First-principles data

## platinum dialuminide (space group No. 225), P interstitial, kick-out configuration with P on the Pt site, in equilibrium with 1 bar PH3 and 1 bar H2, provided no compound precipitates
r²SCAN results
remark: not checked against measurements; the lowest interstitial has a host atom off its site, which may take a high barrier to reach; in the undisturbed crystal it would dissolve less, bind to vacancies much more strongly and perhaps move faster; beyond the dilute limit, so only a formal value
log₁₀ c_eq (dissolved P atoms per host atom, T = 100 °C): 1.6
log₁₀ c_eq (dissolved P atoms per host atom, T = 400 °C): 1.5
log₁₀ c_eq (dissolved P atoms per host atom, T = 800 °C): 1.7

## titanium monosilicide (space group No. 62), P interstitial, P_P2 = 1 bar, solid solution only, compounds not considered
RPBE on rescaled r²SCAN geometries results
remark: not checked against measurements
log₁₀ c_eq (dissolved P atoms per host atom, T = 100 °C): -34.4
log₁₀ c_eq (dissolved P atoms per host atom, T = 400 °C): -21.3
log₁₀ c_eq (dissolved P atoms per host atom, T = 800 °C): -15.2